- α-cristobalite SiO2(101) with 4.9 single silanols per nm², reaction O-H* + SiMe3(NEt2) → O-SiMe3* + HNEt2 (first ligand exchange), 1.63 nm² cell: ωB97M-V//r2SCAN+rVV10 with a CCSD(T) cluster correction (remark: not checked against measurements) adsorption energy before reaction (negative if bound) -0.99 eV, reaction energy from separated reactants to separated products -1.06 eV, reaction energy from separated reactants to adsorbed products, before desorption -1.49 eV, energy cost of desorbing the gaseous product from the surface 0.43 eV
- In-Ga-Zn oxide (amorphous, 4:1:1 metal atomic ratio), O atom (bonded to 3 In and 1 Zn; 2.87 Å from the defect) at interstitial H (charge -1; as H on metal; nearest metals In at 1.8 Å, In at 1.9 Å, Zn at 3.1 Å, In at 3.3 Å and Ga at 3.3 Å): r²SCAN (remark: such values missed their lab check; a learned potential made the glass; usually not the lowest form at this charge) ¹⁷O QCC (C_Q) -1.59 MHz, quadrupolar asymmetry 0.71
- gaseous (tert-butyl)arsine (AsH2(tBu)), As atom (bonded to 2 H and C), in the isolated-molecule limit: PBEsol ΔSCF on r2SCAN+rVV10 geometries (remark: its lab check passed, but lacked some of these elements; its calibration, in a metal, may not carry over) As 3d5/2 BE (vs. E_vac, one-point calibration to experiment) 47.91 eV
- electron-induced dipolar dissociation of gaseous MgBr(OH) into MgBr⁺ and OH⁻: CCSD(T)//ωB97X-D3(BJ) (remark: not checked against measurements) thermodynamic threshold (T = 0 K) 10.53 eV
- In-Ga-Zn oxide (amorphous, 1:3:6 metal atomic ratio), Zn atom (neighbours O at 1.85, 1.90 and 2.00 Å; H at 1.81 Å; nearest metal Zn at 2.83 Å; 1.81 Å from the defect) at interstitial H (charge 0; as H on metal; nearest metals Zn at 1.8 Å, Zn at 1.8 Å, Zn at 2.1 Å, Zn at 2.4 Å and Ga at 3.0 Å): LAK on r2SCAN geometries (remark: a learned potential made the glass; the structure isn't a minimum in HSE06; the isotropic part lacks core polarization; this form is never the stable one in HSE06) A_iso(⁶⁷Zn) -24.6 MHz, smallest-magnitude principal value of the ⁶⁷Zn hyperfine tensor -13.5 MHz, intermediate-magnitude principal value of the ⁶⁷Zn hyperfine tensor -24.0 MHz, ⁶⁷Zn hyperfine tensor eigenvalue of greatest magnitude -36.2 MHz
- gaseous AlBr3 in the saturated vapor over solid Al2Br6, molecular crystal, space group P21/c, 2 formula units per primitive cell: rev-vdW-DF2 (remark: this method missed its lab check on differences between like compounds; melting and decomposition are ignored; a very soft mode may overstate the entropy and pressure; this functional's sublimation energies depend on the pseudopotentials) amount fraction at the temperature at which the equilibrium vapour pressure is 1 Torr 0.0027
- La4Pb3 (space group I-43d), r2SCAN structure: HSE06 (remark: its Fermi surface is small, so slight doping could change this greatly; it has a gap, or nearly one, in some functional, so may be no metal) Sharvin conductance per unit area through the (001) plane 0.0129 ×10¹⁵ S/m², Sharvin conductance per unit area through the (110) plane 0.0117 ×10¹⁵ S/m², Sharvin conductance per unit area through the (111) plane 0.0120 ×10¹⁵ S/m²
- surface reaction IrH(ads) + H(ads) → Ir(ads) + H2(ads) on IrAl(110), Al/Ir-terminated: r2SCAN+rVV10//rev-vdW-DF2 (remark: the same calculation in rev-vdW-DF2 missed its lab check; no saddle was found on the path) activation energy along the proposed path, from separately adsorbed reactants 1.36 eV
- monoclinic HfO2, point defect W_{Hf}, charge -1, spin 3/2, about C1 symmetry, nucleus: Hf with 7 O at 2.05 to 2.26 Å, 3.37 Å from the atom with the most spin: r2SCAN on HSE06 geometries (remark: hardly checked against measurements for such a metal; the isotropic part lacks core polarization) A_iso(¹⁷⁷Hf) 5.20 MHz, ¹⁷⁷Hf dipolar HFC A_dip (A∥ = A_iso + 2A_dip) -0.14 MHz
- monoclinic P21/c phase of ZrO2 with 6.25 cat.% Y, a compensating O-vacancy site fraction of 1.56% and an uncompensated one of 3.12%, fully relaxed, single Zr30Y2O61 SQS: r2SCAN+rVV10 average Born effective charge of Y 3.91 e, average Born effective charge of Zr 5.16 e, average Born effective charge of O -2.67 e
- monoclinic ZrO2 (space group P21/c), interstitial F, net spin 1 μB at charge 0 and 0 μB at charge -1, in a metastable form at charge -1: HISS (remark: the host also self-traps holes; such barriers missed their lab check, and real ones can be far lower) Marcus-theory energy barrier to hole capture, initial charge -1 0.03 eV
- C2H5* → CH3* + CH2* on the Si-terminated C49-TiSi2(021) surface (a < c < b): rev-vdW-DF2 (remark: this method missed its lab check) forward activation barrier from the adsorbed reactant 2.08 eV
- Mg3Ru2 (space group P4132), r²SCAN geometry: LAK average Fermi velocity 3.11 ×10⁵ m/s
- gas-phase dissociation Pd(allyl)2 → Pd(allyl) + allyl: B2GP-PLYP-D3(BJ)//ωB97X-D3(BJ) (remark: not checked against measurements) bond dissociation energy (BDE) at 0 K 3.19 eV
- Σ11 (332)[1-10] symmetric tilt grain boundary in rock-salt TiN: LAK + Landauer transport (remark: the same calculation in r2SCAN missed its lab check on pure metals' clean boundaries) area-specific resistance 1.11 fΩ m², average probability of electron reflection 59.3 %, Landauer G/A 0.5345 ×10¹⁵ S/m²
- the gas-phase dissociation AlI3 → AlI2 + I: ωB97M-V//ωB97X-D3(BJ) (remark: not checked against measurements) bond dissociation energy (BDE) at 0 K 3.31 eV
- NiAl(110) with 4.3 Br per square nanometre adsorbed on its terrace, etch step *AlBr + *Br → AlBr2(g) (the Al is an adatom, and takes Br from the terrace), lateral cell area of 0.92 nm²: r2SCAN+rVV10 r(Al-Br) at the TS, bond formed 2.81 Å, r(Ni-Br) at the TS, bond broken 2.72 Å, lower bound on the imaginary frequency of the transition state 47 cm^-1
- N atom adsorbed on the Ni/Si-terminated (111) surface of NiSi: optB88-vdW//rev-vdW-DF2 (remark: the same calculation in rev-vdW-DF2 missed its lab check) E_f (vs. NH3(g), H2(g)) 0.03 eV
- bilayer H-MoTe2 with 3R-type AbA BcB stacking, +1% in-plane biaxial strain, sites labeled bottom to top, uppercase for anions and lowercase for cations: rev-vdW-DF2 (remark: not checked against measurements) theoretical bandgap 0.88 eV
- elementary step cyclo[C(C(CH2)(CH3))CHCHC(CH2)CHCH]* + O* -> cyclo[C(C(CH)(CH3))CHCHC(CH2)CHCH]* + OH* on the Ru(0001) surface: optB88-vdW//rev-vdW-DF2 (remark: not checked against measurements) reaction energy for separately adsorbed reactants and products 0.53 eV
- homogeneous gas-phase protolytic reaction between SiCl4 and (CH3)3CNH2 producing SiCl3NHC(CH3)3 and HCl: CCSD(T)//ωB97X-D3(BJ) reaction enthalpy ΔHr (298 K) 6.6 kJ/mol
- second intermediate in the aqueous cleavage of the Ge-Ge bond of GeH2F-GeH3 (a cluster model of germanium) by HF2⁻, 3 further explicit waters, etchant at 1 mol/L, associative path; at this point: with the bond broken and a new group on the center: ωB97M-V/SMD//B3LYP-D4 IAO-derived charge of the germanium center 1.28 e, partial charge on the leaving germanium from intrinsic atomic orbital analysis -0.32 e
- amorphous ternary oxide containing gallium and zinc in a mole ratio of 2 to 1, O atom (bonded to 2 Ga and 1 Zn at 1.83 to 1.94 Å), defect-free, melt-quenched sample 2: HSE06 on r2SCAN geometries (remark: such values missed their lab check; a learned potential made the glass) ¹⁷O QCC (C_Q) 3.05 MHz
- interstitial carbon at the coincidence interface joining Si-terminated NiSi2(111) and Ta-terminated WC-type TaN(0001), solute coverage 1 atom per 0.88 nm², 7:12 coincidence cell, 10.9° rotation, TaN strained -1% and -1%: r²SCAN (remark: this method missed its lab check; an idealized interface, with no sites tried inside the TaN; the host has moments that may be an artifact; the conductor would break within itself first) Rice-Wang strengthening energy per solute atom (positive = strengthening, negative = embrittling), solute remaining on the TaN surface -1.11 eV, change in ideal work of separation per unit area on solute segregation, solute remaining on the TaN surface -0.20 J/m²
- hydroxylated (001) surface of anatase TiO2, bearing 4.7 terminal OH groups per square nanometre, reaction O-H* + O-Ti(OiPr)3* → (O)2Ti(OiPr)2* + iPrOH (later ligand exchange; following O-H* + Ti(OiPr)4 → O-Ti(OiPr)3* + iPrOH; the grafted Ti is bonded to one O and one OH of the surface), 1.28 nm² slab cell: r2SCAN+rVV10 ΔE_ZPE of activation -0.09 eV, ZPE correction to the reaction energy, with separated products as the final state -0.03 eV
- 4H-SiC, V_{Si}–F_{C} complex, C at the h site, Si at the k site, total moment 0 μB for q = -1 and 1 μB for q = -2, metastable geometry for q = -2: HSE06 (remark: such values missed their lab check) structural relaxation energy of the q = -1 state from the atomic positions of the q = -2 state 0.69 eV, Huang–Rhys factor in charge state -1, starting from the geometry of charge state -2 15, ħω_eff, charge state q = -1, along the -1/-2 configuration coordinate 42 meV, structural relaxation energy of the q = -2 state from the atomic positions of the q = -1 state 0.46 eV, Huang–Rhys factor in charge state -2, starting from the geometry of charge state -1 10, ħω_eff, charge state q = -2, along the -1/-2 configuration coordinate 38 meV
- LuNi4As2 (space group P42/mnm), r2SCAN structure: r2SCAN + spin-orbit coupling resistivity–mean free path product for transport along a, constant-λ approximation 24.7 ×10⁻¹⁶ Ω m², c-axis ρ₀λ figure of merit in the constant-mean-free-path approximation 11.2 ×10⁻¹⁶ Ω m², product of bulk resistivity and electron mean free path ρ0λ (constant λ, conductivity averaged over directions) 17.6 ×10⁻¹⁶ Ω m²
- B-N bond breaking by HF(aq) plus H3O⁺(aq) in SiBN modeled as a B(OH)2-NHSiH3 cluster, 1 M pre-complexed etchant, +3 explicit H2O, associative route: PBE0-D3(BJ)/SMD//B3LYP-D4 (remark: this method missed its lab check; the change with temperature is unreliable) log10 of the Eyring rate constant per bond (s⁻¹) at 80 °C and 1 M preassociated etchant 5.3
- electron-induced heterolytic cleavage ScF2 → ScF⁺ + F⁻ in the gas phase: r2SCAN-D4//ωB97X-D3(BJ) (remark: not checked against measurements) thermodynamic threshold (T = 0 K) 9.79 eV
- gaseous Ge(SiH3)⁺, singlet, cation of: (silyl)germanium: ωB97X-D3(BJ) internuclear separation R(Ge–Si) 2.452 Å
- NH2/NH-terminated β-Si3N4(0001) with 6.0 NH2 nm⁻² and 6.0 NH nm⁻², O atom (in C5H13O2Si; bonded to C and Si; one of 2 alike) of the adsorbed product of the step N-H* + Si(nPr)(OMe)3 → N-Si(nPr)(OMe)2* + MeOH, surface coverage 0.67 nm⁻²: PBEsol ΔSCF on r2SCAN+rVV10 geometries (remark: not checked against measurements; the product may have lower forms) core-level O 1s binding-energy shift (relative to O bonded to C and Si in gaseous Si(nPr)(OMe)3) -1.52 eV
- Si0.5Ge0.5(100)(2×1) with one H per dimer atom, etch step (*Ge)2(*SiH)GeH + HCl(g) → (*Ge)(*SiH)GeHCl + *GeH (HCl breaking the Ge-Ge back bond), lateral cell area of 1.22 nm²: r2SCAN+rVV10 (remark: one random arrangement of the alloy) new Ge–Cl bond length in the product 2.19 Å, new Ge–H bond length in the product 1.53 Å